When Ce₂N₂Se(101̄1) surface [No. 164] (15.1 Å film) is calculated with HSE12s, the electron affinity is 1.4 eV.
When PdTi₅Sb₂ [No. 140] is calculated with SevenNet-l3i5 (machine-learned potential), the shear modulus (Hill average) is 30.66 GPa, the Young's modulus (Hill average) is 84.49 GPa, the elastic constant C11 is 180.4 GPa, the elastic constant C12 is 116.4 GPa, the elastic constant C13 is 69.89 GPa and the elastic constant C33 is 172.9 GPa.
When Ti substituting for Sn in L12 Pt3Sn [Pm-3m] (1 in 8) is calculated with HSE06, the substitution energy is -1.8 eV.
We ran r2SCAN-L on Al₂MoCr₃V₆ [No. 107] and found that its density of states within about 0.4 eV of the Fermi level is 0.875 states/eV per atom.
We ran HISS on Ni₂V₄P₃(010) surface [No. 38] (10.5 Å film) (remark: doubtful: it includes the strain energy of another functional's geometry) and found that its surface energy is 2.2 J/m2.
We ran r2SCAN+rVV10 on the (100) surface of MgHf2Ni2 [P4/mbm] (7.2 Å film) and found that its density of states within about 0.2 eV of the Fermi level is 0.754 states/eV per atom.
When scandium(III) selenide(010) surface [No. 11] (5.7 Å film) is calculated with HSE03, the theoretical band gap is 1.9 eV. When bulk Sc2Se3 (Fddd) is measured, the band gap is 2.13 eV.
When Ta₅Ti(010) surface [No. 11] (9.2 Å film) is calculated with HSE06, the theoretical band gap is 0.0 eV.